Simulation summary

Crystal, Symmetry, Case, Theory, Remark, Result
ferroelectric SrBi2Ta2O9, -, "Ir-on-Bi substitution, in the growth that favours it most, with chemical potentials relative to the elements of 0 eV for Ir and -1.24 eV for Bi", r²SCAN with HSE06 band edges, an unsure finite-size correction; not checked against measurements, "defect formation energy ΔHD,q (q = +6, EF = EV) -5.19 eV"
cubic BAs, -, "Sr substitutional on B (Sr_{B}), Δμi = 0 for all elements, relative to the elemental phases", hybrid DFT (HSE06), not converged with the cell's size; not checked against measurements, "defect formation energy ΔHD,q (q = +1, EF = EV) 5.70 eV"
wurtzite CdSe, #186, "Te substitutional on Se (Te_{Se}), at the chemical-potential limit giving the lowest formation energy, Δμ(Te) = -1.03 eV, Δμ(Se) = -1.45 eV (elemental references)", r²SCAN+rVV10 with HSE06 band edges, not checked against measurements, "defect formation energy ΔHD,q (q = +2, EF = EV) 0.70 eV; defect formation energy ΔHD,q (q = 0, EF = EV) 0.10 eV; formation energy with the Fermi level at midgap 0.10 eV"
alpha-GeSe, #62, "Pd substitutional on Ge (Pd_{Ge}), at the chemical-potential limit giving the lowest formation energy, Δμ(Pd) = -0.91 eV, Δμ(Ge) = 0 eV (elemental references)", r²SCAN+rVV10 with HSE06 band edges, the defect may not keep this charge in a larger cell; not checked against measurements, "defect formation energy ΔHD,q (q = +2, EF = EV) 2.37 eV; defect formation energy ΔHD,q (q = +1, EF = EV) 1.81 eV"
HfZrO4, P-1, "Pd on Zr's site, an ordered alloy, in the growth that favours it most, with chemical potentials relative to the elements of -0.08 eV for Pd and -9.04 eV for Zr", r²SCAN with HSE06 band edges, an unsure finite-size correction; not checked against measurements, "defect formation energy ΔHD,q (q = -4, EF = EV) 16.10 eV"
hafnon (HfSiO4), -, "Ba substitutional on Si (Ba_{Si}), at the chemical-potential limit giving the lowest formation energy, Δμ(Ba) = -5.95 eV, Δμ(Si) = -7.1 eV (elemental references)", r²SCAN with HSE06 band edges, not converged with the cell's size; not checked against measurements, "defect formation energy ΔHD,q (q = +3, EF = EV) 5.44 eV; defect formation energy ΔHD,q (q = +2, EF = EV) 6.34 eV; defect formation energy ΔHD,q (q = +1, EF = EV) 7.27 eV; defect formation energy ΔHD,q (q = 0, EF = EV) 8.85 eV; defect formation energy ΔHD,q (q = -2, EF = EV) 14.80 eV; formation energy with the Fermi level at midgap 7.55 eV"
TiZrPb2O6, #160, "Pt in an interstitial position (Pt_{i}), optimal growth conditions for doping, Pt at 0 eV on a chemical-potential scale where the pure element is 0", r²SCAN with HSE06 band edges, a lower state may be missing; not checked against measurements, "defect formation energy ΔHD,q (q = +4, EF = EV) -3.50 eV; defect formation energy ΔHD,q (q = +3, EF = EV) -2.38 eV; defect formation energy ΔHD,q (q = +2, EF = EV) -1.24 eV; formation energy with the Fermi level at midgap 2.64 eV"
Zn7MgSe8, #216, "C substitutional on Se (C_{Se}), site 16e of an ordered alloy, neighbours 3×Zn and 1×Mg, ⟨d⟩ = 2.47 Å, most favourable growth regime, elemental-referenced chemical potentials of 0 eV (C) and -1.7 eV (Se)", r²SCAN with HSE06 band edges, the defect may not keep this charge in a larger cell; not checked against measurements, "defect formation energy ΔHD,q (q = +3, EF = EV) 4.35 eV"
GeAsSe, #52, "Au in an interstitial position (Au_{i}), optimal growth conditions for doping, Au at -0.03 eV on a chemical-potential scale where the pure element is 0", r²SCAN+rVV10 with HSE06 band edges, a lower state may be missing; the defect may not keep this charge in a larger cell; not checked against measurements, "defect formation energy ΔHD,q (q = +2, EF = EV) 0.01 eV"
α-Si3N4, -, "Mg substitutional on Si (Mg_{Si}), Wyckoff position 6c, 4-fold coordinated by N, mean distance 1.73 Å, elemental reservoirs", hybrid DFT (HSE06), not checked against measurements, "defect formation energy ΔHD,q (q = 0, EF = EV) 5.73 eV"
Al7BN8, Cm, "P on N's site, an ordered alloy, on the 2a site with 1 B + 3 Al neighbours at a mean 1.83 Å, in the growth that favours it most, with chemical potentials relative to the elements of 0 eV for P and -1.76 eV for N", r²SCAN with HSE06 band edges, an unsure finite-size correction; the host itself is unstable; the chemical potentials are unsure; not checked against measurements, "defect formation energy ΔHD,q (q = +6, EF = EV) -4.38 eV"
Zn4SeS3, #215, "Na substitutional on Zn (Na_{Zn}), atomically ordered alloy, growth limit most favourable to defect formation, sodium and zinc chemical potentials of -1.93 and -1.64 eV, respectively, measured from the elements", r²SCAN with HSE06 band edges + a polaron self-interaction correction, not checked against measurements, "defect formation energy ΔHD,q (q = 0, EF = EV) 1.67 eV"
AlInP2, #115, "Ni substitutional on In (Ni_{In}), at the chemical-potential limit giving the lowest formation energy, Δμ(Ni) = -0.66 eV, Δμ(In) = -0.45 eV (elemental references)", r²SCAN with HSE06 band edges, not converged with the cell's size; not checked against measurements, "defect formation energy ΔHD,q (q = +1, EF = EV) 1.89 eV"
CdMg3Te4, #215, "Bi substitutional on Mg (Bi_{Mg}), atomically ordered alloy, growth limit most favourable to defect formation, bismuth and magnesium chemical potentials of 0 and -1.61 eV, respectively, measured from the elements", r²SCAN+rVV10 with HSE06 band edges, not checked against measurements, "defect formation energy ΔHD,q (q = +2, EF = EV) -0.35 eV; defect formation energy ΔHD,q (q = +1, EF = EV) -0.36 eV; defect formation energy ΔHD,q (q = 0, EF = EV) 1.52 eV; defect formation energy ΔHD,q (q = -1, EF = EV) 3.91 eV; defect formation energy ΔHD,q (q = -2, EF = EV) 6.99 eV; defect formation energy ΔHD,q (q = -3, EF = EV) 10.24 eV"
Al3InAs4, #215, "B substitutional on As (B_{As}), atomically ordered alloy, growth limit most favourable to defect formation, boron and arsenic chemical potentials of -0.11 and -0.78 eV, respectively, measured from the elements", r²SCAN with HSE06 band edges, not checked against measurements, "defect formation energy ΔHD,q (q = +2, EF = EV) 4.18 eV; defect formation energy ΔHD,q (q = 0, EF = EV) 3.42 eV; defect formation energy ΔHD,q (q = -2, EF = EV) 4.46 eV; formation energy with the Fermi level at midgap 2.31 eV"
galena (PbS), Fm-3m, "interstitial K, in the growth that favours it most, with chemical potentials relative to the elements of -1.47 eV for K", r²SCAN+rVV10 with HSE06 band edges, a lower state may be missing; not checked against measurements, "defect formation energy ΔHD,q (q = +1, EF = EV) 1.74 eV; formation energy with the Fermi level at midgap 2.14 eV"